r2SCAN predicts that HfZrCoRh (F-43m) has a ħω_p of 4.25 eV, an rms band velocity at the Fermi level of 4.21 ×10⁵ m/s, a figure of merit ρ_0λ of 12.3 ×10⁻¹⁶ Ω m² and a transport spin polarization of 45 %.

r2SCAN predicts that Hf2ZrNiPd3As4 (Pm) has a ħω_p of 1.04 eV, an rms band velocity at the Fermi level of 2.95 ×10⁵ m/s, a figure of merit ρ_0λ of 139 ×10⁻¹⁶ Ω m², a minimum plasma frequency of 0.87 eV, a maximum plasma frequency of 1.19 eV and an electrical resistivity times electron mean free path (ρ·λ) for transport along the best axis of 99.6 ×10⁻¹⁶ Ω m².

r2SCAN gives trigonal RhPdPt (#156) a ħω_p of 7.15 eV, an rms band velocity at the Fermi level of 4.59 ×10⁵ m/s, a figure of merit ρ_0λ of 5.12 ×10⁻¹⁶ Ω m², a minimum plasma frequency of 6.52 eV, a maximum plasma frequency of 7.44 eV and an electrical resistivity times electron mean free path (ρ·λ) for transport along the best axis of 4.60 ×10⁻¹⁶ Ω m².

r²SCAN+rVV10 gives tetragonal Ba₂AgAu₃Bi₄ (#115) a ħω_p of 3.87 eV, an rms band velocity at the Fermi level of 6.62 ×10⁵ m/s, a figure of merit ρ_0λ of 23.9 ×10⁻¹⁶ Ω m², a minimum plasma frequency of 2.08 eV, a maximum plasma frequency of 4.50 eV and an electrical resistivity times electron mean free path (ρ·λ) for transport along the best axis of 18.1 ×10⁻¹⁶ Ω m².

r2SCAN gives rhombohedral Y₃Ni₈Pt (#160) a ħω_p of 2.25 eV, an rms band velocity at the Fermi level of 2.10 ×10⁵ m/s, a figure of merit ρ_0λ of 23.1 ×10⁻¹⁶ Ω m², a minimum plasma frequency of 1.87 eV, a maximum plasma frequency of 2.42 eV and an electrical resistivity times electron mean free path (ρ·λ) for transport along the best axis of 20.1 ×10⁻¹⁶ Ω m².

r2SCAN gives hexagonal Ni₆Ge₂As (#189) a ħω_p of 3.92 eV, an rms band velocity at the Fermi level of 5.70 ×10⁵ m/s, a figure of merit ρ_0λ of 19.1 ×10⁻¹⁶ Ω m², a minimum plasma frequency of 3.72 eV, a maximum plasma frequency of 4.01 eV and an electrical resistivity times electron mean free path (ρ·λ) for transport along the best axis of 17.5 ×10⁻¹⁶ Ω m².

r2SCAN predicts that orthorhombic Co₂Al (#63) has a ħω_p of 5.44 eV, an rms band velocity at the Fermi level of 4.20 ×10⁵ m/s, a figure of merit ρ_0λ of 9.70 ×10⁻¹⁶ Ω m², a minimum plasma frequency of 4.78 eV, a maximum plasma frequency of 5.86 eV and an electrical resistivity times electron mean free path (ρ·λ) for transport along the best axis of 8.10 ×10⁻¹⁶ Ω m².

r2SCAN gives hexagonal NbPtCu (#187) a ħω_p of 6.20 eV, an rms band velocity at the Fermi level of 5.86 ×10⁵ m/s, a figure of merit ρ_0λ of 7.80 ×10⁻¹⁶ Ω m², a minimum plasma frequency of 5.72 eV, a maximum plasma frequency of 7.06 eV and an electrical resistivity times electron mean free path (ρ·λ) for transport along the best axis of 6.07 ×10⁻¹⁶ Ω m².

r2SCAN predicts that orthorhombic RhCu (#59) has a ħω_p of 5.08 eV, an rms band velocity at the Fermi level of 3.47 ×10⁵ m/s, a figure of merit ρ_0λ of 7.39 ×10⁻¹⁶ Ω m², a minimum plasma frequency of 4.27 eV, a maximum plasma frequency of 6.04 eV and an electrical resistivity times electron mean free path (ρ·λ) for transport along the best axis of 5.96 ×10⁻¹⁶ Ω m².

r2SCAN gives tetragonal Y₄Ag₃ (#139) a ħω_p of 3.21 eV, an rms band velocity at the Fermi level of 3.88 ×10⁵ m/s, a figure of merit ρ_0λ of 20.2 ×10⁻¹⁶ Ω m², a minimum plasma frequency of 2.17 eV, a maximum plasma frequency of 3.62 eV and an electrical resistivity times electron mean free path (ρ·λ) for transport along the best axis of 16.0 ×10⁻¹⁶ Ω m².

r2SCAN predicts that tetragonal Mg₄PtAg₃ (#123) has a ħω_p of 7.51 eV, an rms band velocity at the Fermi level of 11.3 ×10⁵ m/s, a figure of merit ρ_0λ of 10.2 ×10⁻¹⁶ Ω m², a minimum plasma frequency of 7.35 eV, a maximum plasma frequency of 7.59 eV and an electrical resistivity times electron mean free path (ρ·λ) for transport along the best axis of 9.96 ×10⁻¹⁶ Ω m².

r2SCAN gives tetragonal Rh₂PdSi (#123) a ħω_p of 5.89 eV, an rms band velocity at the Fermi level of 4.97 ×10⁵ m/s, a figure of merit ρ_0λ of 7.61 ×10⁻¹⁶ Ω m², a minimum plasma frequency of 3.65 eV, a maximum plasma frequency of 6.73 eV and an electrical resistivity times electron mean free path (ρ·λ) for transport along the best axis of 5.84 ×10⁻¹⁶ Ω m².